Calculated properties

crystal, case, theory, remark, result
a-InGaZnO4, "O atom (neighbours Ga at 1.83 Å (which has 4 O), Ga at 1.92 Å (4 O), In at 2.28 Å (4 O); 2.8 Å from the defect) at an O vacancy (charge 0; the missing O was bonded to 2 In and 2 Ga; nearest metals In at 1.6 Å, Ga at 2.0 Å, Ga at 2.4 Å, In at 2.6 Å and Zn at 2.9 Å), 1 eV broadening, energy scale calibrated to ZnO's measured peak", r²SCAN with a full core hole, such values missed their lab check; a learned potential made the glass, "O K-edge onset energy (σ = 0.25 Mb) 531.23 eV; center of mass of the O K-edge XAS spectrum between 528 and 548 eV 538.60 eV; E_peak (O K-edge XAS, peak 1 of 3) 533.4 eV; E_peak (O K-edge XAS, 2nd of 3 peaks) 536.9 eV; O K-edge absorption peak energy (3rd of 3 peaks) 540.9 eV"
amorphous InZnO_x (In/Zn = 1/3), "O atom (of a hydroxyl; neighbours Zn at 1.96 Å (which has 4 O), Zn at 2.10 Å (5 O), Zn at 2.13 Å (4 O); H at 0.981 Å; 0.98 Å from the defect) at interstitial H (charge +1; as a hydroxyl; nearest metals Zn at 2.5 Å, Zn at 2.5 Å, Zn at 2.6 Å, Zn at 2.6 Å and Zn at 2.6 Å), 1 eV broadening, energy scale calibrated to ZnO's measured peak", LAK with a full core hole on r²SCAN geometries, such values missed their lab check; a learned potential made the glass; includes a lasting rearrangement of the glass, "O K-edge onset energy (σ = 0.25 Mb) 533.67 eV; center of mass of the O K-edge XAS spectrum between 528 and 548 eV 539.47 eV; E_peak (O K-edge XAS, peak 1 of 2) 536.0 eV; E_peak (O K-edge XAS, 2nd of 2 peaks) 544.2 eV"
"In-Ga-Zn oxide (amorphous, 1:1:2 metal atomic ratio)", "O atom (neighbours Ga at 1.84 Å (which has 4 O), Zn at 2.06 Å (5 O), Zn at 2.08 Å (5 O), Zn at 2.15 Å (4 O)), defect-free, quenched sample 3, 1 eV broadening, energy scale calibrated to ZnO's measured peak", r²SCAN with half a core hole, such values missed their lab check; a learned potential made the glass, "O K-edge onset energy (σ = 0.25 Mb) 532.11 eV; center of mass of the O K-edge XAS spectrum between 528 and 548 eV 538.73 eV; E_peak (O K-edge XAS, peak 1 of 3) 535.9 eV; E_peak (O K-edge XAS, 2nd of 3 peaks) 537.4 eV; O K-edge absorption peak energy (3rd of 3 peaks) 540.1 eV"
"In-Ga-Zn oxide (amorphous, 5:1:3 metal atomic ratio)", "O atom (of a hydroxyl; neighbours In at 2.09 Å (which has 6 O), In at 2.15 Å (6 O); H at 1.002 Å; 1.0 Å from the defect) at interstitial H (charge +1; as a hydroxyl; nearest metals In at 2.5 Å, In at 2.5 Å, In at 3.0 Å, In at 3.0 Å and In at 3.0 Å), 1 eV broadening, energy scale calibrated to ZnO's measured peak", r²SCAN with a full core hole, such values missed their lab check; a learned potential made the glass, "O K-edge onset energy (σ = 0.25 Mb) 532.85 eV; center of mass of the O K-edge XAS spectrum between 528 and 548 eV 539.22 eV; E_peak (O K-edge XAS, peak 1 of 3) 535.0 eV; E_peak (O K-edge XAS, 2nd of 3 peaks) 537.5 eV; O K-edge absorption peak energy (3rd of 3 peaks) 539.7 eV"